First-principles data

Q: What does r2SCAN meta-GGA give for La₃Mg₂Zn (Cmmm)?
A: The dNN(La–Zn) is 3.22 angstrom and the dNN(La–Mg) is 3.39 angstrom.

Q: What does r2SCAN meta-GGA give for MnCuSb2 (Amm2)?
A: The Mn 3d partial density of states at the Fermi level per eV per Mn atom is 0.45, the Cu 3d partial density of states at the Fermi level per eV per Cu atom is 0.11, the Sb 5s partial density of states at the Fermi level per eV per Sb atom is 0.035 and the Sb 5p partial density of states at the Fermi level per eV per Sb atom is 0.46.

Task: estimate the r²SCAN+U result for CsNaFe₉(PO₄)₆F₂ (P1̄).
Answer: EFG Vzz (Cs) -7.14 ×10²¹ V/m², η of the EFG at Cs 0.54, size of the Cs NMR quadrupolar coupling CQ 0.592 MHz, max. NQR freq. (Cs) 0.123 MHz, EFG Vzz (Na) 0.90 ×10²¹ V/m² and η of the EFG at Na 0.78

Task: estimate the r²SCAN+rVV10 result for C₁₆H₂₀FeLiN (P1̄).
Answer: computed smallest direct gap 3.04 eV

Q: What does r2SCAN meta-GGA give for Au₂GeP₂ (C2/m)?
A: The distance between nearest phosphorus atoms is 2.20 angstrom, the dNN(Au–P) is 2.35 angstrom and the dNN(Ge–P) is 2.37 angstrom.

Task: estimate the r2SCAN meta-GGA result for perovskite-type TbRh₃B.
Answer: intraband plasma frequency 3.62 eV, Fermi velocity vF (rms) 3.48 ×10⁵ m/s, ρλ 15.0 ×10⁻¹⁶ Ω m² and degree of transport spin polarisation -28 %

Q: What does r2SCAN meta-GGA give for NiRhZnGa (Pmmm)?
A: The formation energy per atom is -0.48 eV/atom.

Q: What does r²SCAN+rVV10 give for Cs₂AmO₂Cl₄ (C2/m)?
A: The saturation magnetic polarisation Js is 0.14 T.

Q: What does r2SCAN meta-GGA give for τ-boride Co₂₀Al₃B₆?
A: The saturation magnetic polarisation Js is 0.96 T and the spin polarisation at the Fermi level is -41 %.
Measurements on it find a saturation moment per atom of 0.462 μB (tau (Cr23C6 type), per Co atom, extrapolated to 0 K and infinite field).

Q: What does r²SCAN+U give for pyrochlore Mn₂Sc₂O₇?
A: The mean local plus induced spin moment per Mn atom is 3 Bohr magnetons.

Task: estimate the r²SCAN+U result for Sr3CoTa2O9 (P-3m1).
Answer: mean net atomic charge of Sr from Bader analysis 1.65 e, mean net atomic charge of Co from Bader analysis 1.45 e, mean net atomic charge of Ta from Bader analysis 2.96 e and mean net atomic charge of O from Bader analysis -1.37 e

Q: What does r²SCAN+rVV10 give for Tl₃PaU₃Te₈ (R3̄m)?
A: The mean net atomic charge of Tl from Bader analysis is 0.50 e, the mean net atomic charge of Pa from Bader analysis is 1.85 e, the mean net atomic charge of U from Bader analysis is 1.67 e and the mean net atomic charge of Te from Bader analysis is -1.04 e.

Q: What does r²SCAN+rVV10 give for Cs6HCl2F3 (C2/m)?
A: The energy separation between the two highest valence bands is 2.19 eV.

Task: estimate the r2SCAN meta-GGA result for Y2RhIn (P4/mmm).
Answer: intraband plasma frequency 4.24 eV, Fermi velocity vF (rms) 5.43 ×10⁵ m/s, ρλ 16.1 ×10⁻¹⁶ Ω m², lowest free-carrier plasma energy 2.75 eV, Drude plasma energy (maximum over directions) 4.81 eV and product of bulk resistivity and mean free path (ρ0λ) along the optimal axis 12.7 ×10⁻¹⁶ Ω m²

Task: estimate the r2SCAN meta-GGA result for Hf₂ZrGa₂ (P4/mbm).
Answer: computed E_gap 0.00 eV

Task: estimate the r2SCAN meta-GGA result for CaNi2B2 (C2/c).
Answer: EFG Vzz (Ca) 2.46 ×10²¹ V/m², η of the EFG at Ca 0.19, size of the Ca NMR quadrupolar coupling CQ 2.43 MHz, max. NQR freq. (Ca) 0.519 MHz, EFG Vzz (Ni) 3.29 ×10²¹ V/m² and η of the EFG at Ni 0.52